CpCo(CO)2-exposed amorphous Al$_2$O$_3$ (7.2 OH·nm⁻²) carrying O-Co(CO)$_2$* from reaction with O-H*, with CpH released, reaction Co(CO)2* + H2 → CoH(CO)2* + H* (with that H on an atom that held the fragment), cell footprint 1.11 nm², gas pressure set to 10 Pa / transition-state theory on optB88-vdW//r2SCAN+rVV10 (remark: not checked against measurements; one patch of a glass that a learned potential made; the slab has a lower form; with estimated vibrations) / log10(k/s⁻¹) from the adsorbed state at 250 °C: 2.4
amorphous Si3N4 with 4.3 NH2 and 4.3 NH per nm², carrying the product of Ru(PhEt)(Et-chd) → Ru(PhEt)* + Et-chd, reaction Ru(PhEt)* + H2 → RuH(PhEt·H)*, 1.16 nm² cell, gas at 10 Pa / transition-state theory on r2SCAN+rVV10 (remark: not checked against measurements; a lower path may exist; a spin crossing wasn't calculated; includes a rearrangement of the surface; its edge-sharing tetrahedra may be unusually reactive; one patch of a glass that a learned potential made; the precursor's own reaction is doubtful; the reference surface relaxed to a lower form; the slab has a lower form; the surface rearranged as it relaxed) / log10 A (s⁻¹), reaction from the adsorbed state, 250 °C: 12.0 / log10(k/s⁻¹) from the adsorbed state at 250 °C: 7.9
(NH$_2$ + H)/Si(100)-(2×1) (1 NH$_2$ and 1 H per dimer, all NH$_2$ on the same side of the row), MoCl5 adsorbed, supercell area of 1.18 nm² / r2SCAN+rVV10 (remark: includes a rearrangement of the surface; the adsorbed molecule has a nearly broken bond) / μ$_{cell}$(after adsorption) − μ$_{cell}$(before adsorption), positive for the positive end outward: -1.19 e Å / zero-point correction to the adsorption energy, ΔE$_{ZPE}$: 0.18 eV / entropy of adsorption in the harmonic approximation at 250 °C and 1 bar: -189 J/(mol K)
a-SiO$_2$ slab with 4.1 surface OH per nm², reaction Ru(PhEt)(Et-chd) → Ru(PhEt)* + Et-chd (Ru(PhEt)(Et-chd) = (1-ethyl-1,4-cyclohexadiene)(ethylbenzene)ruthenium) at a full inhibitor layer of (dimethylamino)trimethylsilane (bound by SiMe3(NMe2) + H* → SiC3H9* + C2H7N; 2.8 per nm²), less one molecule per cell,, cell footprint 1.45 nm², gas pressure set to 10 Pa / transition-state theory on HSE06-D3(BJ)//r2SCAN+rVV10 (remark: not checked against measurements; a spectator ligand has slipped on or left its metal; from a constrained structure, not a true saddle; one patch of a glass that a learned potential made; the constraint may raise the top; the slab has a lower form; the true top may be higher; with estimated vibrations) / common logarithm of the net per-site reaction rate in s⁻¹ at 150 °C, competition from other reactions ignored: -24.7 / common logarithm of the net per-site reaction rate in s⁻¹ at 250 °C, competition from other reactions ignored: -20.4 / common logarithm of the net per-site reaction rate in s⁻¹ at 350 °C, competition from other reactions ignored: -17.4
amorphous WO3 with 4.1 OH per nm² (a model of tungsten's native oxide) versus amorphous SiO2 with 4.1 OH per nm², initial uptake of (1-ethyl-1,4-cyclohexadiene)(ethylbenzene)ruthenium with no inhibitor, precursor at 10 Pa / transition-state theory on rev-vdW-DF2//r2SCAN+rVV10 (no better than guessing on published processes) (remark: this method missed its lab check on sticking probabilities; first steps on ideal surfaces, not a film's selectivity; one patch of a glass that a learned potential made; the limits are for a further step that takes 1 s or no time; the reference surface relaxed to a lower form; the slab has a lower form; this approach missed its lab check on selectivity; uptake on SiO2 is rough; uptake on oxidised W is rough) / log₁₀ of uptake rate on oxidized W over SiO$_2$ (lower limit, 150 °C): -7.0 / log₁₀ of uptake rate on oxidized W over SiO$_2$ (lower limit, 250 °C): -5.7 / log₁₀ of uptake rate on oxidized W over SiO$_2$ (lower limit, 350 °C): -4.7 / upper limit of log10 of the uptake rate on oxidised W over that on SiO$_2$ at 150 °C: 3.6 / upper limit of log10 of the uptake rate on oxidised W over that on SiO$_2$ at 250 °C: 5.8 / upper limit of log10 of the uptake rate on oxidised W over that on SiO$_2$ at 350 °C: 5.5
clean TiN (100) facet, Mo(CO)6 adsorbed on a full inhibitor layer of benzenethiol (bound by PhSH → C6H5S* + ½ H2; 2.8 per nm²), cell footprint 1.78 nm², gas pressure set to 10 Pa / transition-state theory on optB88-vdW//r2SCAN+rVV10 (remark: not checked against measurements; its electronic state is in doubt; with estimated vibrations) / log10 of the equilibrium fractional coverage of the molecular (non-dissociated) precursor state at 250 °C, ignoring its reactions: -7.2
pristine Ru(0001), reaction Ru(tmm)(CO)3 → C7H5O3Ru* + H* (by C-H scission; Ru(tmm)(CO)3 = tricarbonyl(trimethylenemethane)ruthenium) at a full inhibitor layer of butyltrihydroxysilane (bound by Si(nBu)(OH)3 → SiC4H11O3* + ½ H2; 5.1 per nm²), less one molecule per cell,, cell footprint 1.57 nm², gas pressure set to 10 Pa / transition-state theory on r2SCAN+rVV10 (remark: not checked against measurements; an unconfirmed saddle; assumes that the H is carried off; the reference layer relaxed to a lower form; with estimated vibrations) / common logarithm of the net per-site reaction rate in s⁻¹ at 150 °C, competition from other reactions ignored: -8.2 / common logarithm of the net per-site reaction rate in s⁻¹ at 250 °C, competition from other reactions ignored: -6.9 / common logarithm of the net per-site reaction rate in s⁻¹ at 350 °C, competition from other reactions ignored: -5.9
amorphous WO3 with 4.1 OH per nm² (a model of tungsten's native oxide), reaction O-H* + Mo(PhEt)2 → O-Mo(PhEt)(PhEt·H)* (Mo(PhEt)2 = bis(ethylbenzene)molybdenum), 1.46 nm² cell / optB88-vdW//r2SCAN+rVV10 (remark: r2SCAN+rVV10 missed its lab check on barriers; a lower path may exist; a spin crossing wasn't calculated; one patch of a glass that a learned potential made; the path was followed in a higher electronic state) / apparent barrier (transition state vs. separated reactants): -0.90 eV
Si0.5Ge0.5(100), with OH on each dimer's Si and H on its Ge, on alternate sides of the row, reaction O-[C3H9Si]* + HfCl4 → O-HfCl3* + [C3H9Si]Cl at a full inhibitor layer of (dimethylamino)trimethylsilane (bound by SiMe3(NMe2) + H* → SiC3H9* + C2H7N; 3.3 per nm²), less one molecule per cell,, 1.22 nm² cell, gas at 10 Pa / transition-state theory on rev-vdW-DF2//r2SCAN+rVV10 (remark: not checked against measurements; one random arrangement of the alloy; with estimated vibrations) / log10(k/s⁻¹) from the adsorbed state at 250 °C: -7.8
bare W(110), reaction [C2H3O2]* + WF6 → F* + [C2H3O2]WF5* at a full inhibitor layer of acetic acid (bound by AcOH → C2H3O2* + ½ H2; 7.4 per nm²), 1.48 nm² cell / optB88-vdW//r2SCAN+rVV10 (remark: not checked against measurements; a higher saddle may lie on the way; its electronic state is in doubt; the adsorbed precursor is ionized, so this holds only at about one per cell) / E$_a$ from the adsorbed state: 3.37 eV
pristine Mo(110), reaction [C4H9S]* + Si(NCO)4 → NCO* + [C4H9S]Si(NCO)3 at a full inhibitor layer of butanethiol (bound by BuSH → C4H9S* + ½ H2; 5.9 per nm²), supercell area of 1.54 nm² / optB88-vdW//r2SCAN+rVV10 (remark: not checked against measurements) / ΔE, separated reactants → adsorbed products: 1.26 eV / overall reaction energy, separated reactants to separated products: 2.31 eV
amorphous HfO2 with 6.7 OH per nm², (dimethylamino)dimethyl(3,3,3-trifluoropropyl)silane adsorbed, 1.19 nm² cell / HSE06-D3(BJ)//r2SCAN+rVV10 (remark: not checked against measurements; one patch of a glass that a learned potential made) / E$_{ads}$ of the molecule (negative = bound): -1.44 eV
disordered RuO2 layer on Ru(0001), with 3.8 OH per nm² (a model of ruthenium's native oxide), reaction O-H* + HfCp(OMe)3 → O-Hf(OMe)3* + CpH (HfCp(OMe)3 = (cyclopentadienyl)trimethoxohafnium), 1.57 nm² cell / RPBE//r2SCAN+rVV10 (remark: not checked against measurements; its electronic state is in doubt; one patch of a glass that a learned potential made) / ΔE, separated reactants → adsorbed products: 1.45 eV / ΔE, separated reactants → separated products, annealed surface: 0.74 eV
pristine Cu(111), reaction Ru(tmm)(CO)3 → Ru(tmm)(CO)2* + CO* (Ru(tmm)(CO)3 = tricarbonyl(trimethylenemethane)ruthenium) at a full inhibitor layer of imidazole (bound by imidazole → C3H3N2* + ½ H2; 6.1 per nm²), less one molecule per cell,, supercell area of 1.48 nm² / rev-vdW-DF2//r2SCAN+rVV10 (remark: not checked against measurements; a surface atom is drawn up, over an unknown barrier) / ΔE, separated reactants → adsorbed products: 1.29 eV
clean (111) face of CoSi$_2$ exposing a Si-Co-Si triple layer, reaction MoCl5 → MoCl4* + Cl* at a full inhibitor layer of aniline (bound by aniline → C6H6N* + H*; 3.6 per nm²), supercell area of 1.10 nm² / rev-vdW-DF2//r2SCAN+rVV10 (remark: not checked against measurements; an unconfirmed saddle) / apparent barrier (transition state vs. separated reactants): -0.45 eV / transition-state energy difference between the inhibited and uninhibited surfaces (inhibited − uninhibited, each at its best site): 1.91 eV
pristine Co(0001), reaction MoCl5 → MoCl4* + Cl* at a full inhibitor layer of trimethoxy(propyl)silane (bound by Si(nPr)(OMe)3 → SiC6H15O3* + ½ H2; 1.4 per nm²), less one molecule per cell,, cell footprint 1.47 nm², gas pressure set to 10 Pa / transition-state theory on optB88-vdW//r2SCAN+rVV10 (remark: not checked against measurements; an unconfirmed saddle; its electronic state is in doubt; other bonds change too; the product can fall back, so it assumes a further step that takes 1 s; with estimated vibrations) / common logarithm of the net per-site reaction rate in s⁻¹ at 250 °C, competition from other reactions ignored: 4.1 / common logarithm of the net per-site reaction rate in s⁻¹ at 400 °C, competition from other reactions ignored: 3.8 / common logarithm of the net per-site reaction rate in s⁻¹ at 550 °C, competition from other reactions ignored: 3.3
amorphous Si$_2$N$_2$O slab bearing NH$_2$ (1.7 nm⁻²), OH (3.4 nm⁻²) and NH (3.4 nm⁻²), reaction O-H* + Hf(MeCp)2Me(OMe) → O-Hf(MeCp)2Me* + MeOH (Hf(MeCp)2Me(OMe) = methoxo(methyl)bis(methylcyclopentadienyl)hafnium), supercell area of 1.18 nm² / r2SCAN+rVV10 (remark: one patch of a glass that a learned potential made; the slab has a lower form) / d$_{TS}$(H–O) of the bond formed in the reaction: 1.18 Å / d$_{TS}$(Hf–O) of the bond formed in the reaction: 2.62 Å / d$_{TS}$(O–H) of the bond cleaved in the reaction: 1.22 Å / d$_{TS}$(Hf–O) of the bond cleaved in the reaction: 2.14 Å / lower bound on ν$_{imag}$ of the transition state: 446 1/cm / zero-point energy correction to the transition-state energy relative to the separated reactants: 0.00 eV
bare WC(0001), W termination, HfCl4 adsorbed on a full inhibitor layer of (dimethylamino)trimethylsilane (bound by SiMe3(NMe2) → SiC4H12N* + CH3*; 1.1 per nm²), cell footprint 0.88 nm², gas pressure set to 10 Pa / transition-state theory on optB88-vdW//r2SCAN+rVV10 (remark: not checked against measurements; with estimated vibrations) / log10 of the equilibrium fractional coverage of the molecular (non-dissociated) precursor state at 250 °C, ignoring its reactions: 0.0
amorphous Ta$_2$O$_5$ with 4.7 OH/nm², functionalized by O-H* + MoO$_2$Br$_2$ → O-MoO$_2$Br* + HBr, reaction MoO2Br* + H2 → MoHO2* + HBr, supercell area of 1.27 nm² / r2SCAN+rVV10 (remark: not checked against measurements; one patch of a glass that a learned potential made; the adsorbed and transition states count from slightly different forms of the surface; the precursor's own reaction is doubtful; the slab has a lower form) / E$_a$ from the adsorbed state: 1.53 eV
pristine Ir(111), tricarbonyl(trimethylenemethane)ruthenium adsorbed on a full inhibitor layer of (dimethylamino)trimethylsilane (bound by SiMe3(NMe2) → SiC5H14N* + ½ H2; 1.9 per nm²), less one molecule per cell,, cell footprint 1.59 nm², gas pressure set to 10 Pa / transition-state theory on r2SCAN+rVV10 (remark: not checked against measurements; with estimated vibrations) / log10 of the equilibrium fractional coverage of the molecular (non-dissociated) precursor state at 250 °C, ignoring its reactions: -1.8